DFT results

formula & space group & method & formation enthalpy [eV per atom] \\
\hline
Hf2TiVTa4Ge4 & Amm2 & DFT (r2SCAN) & -0.47 \\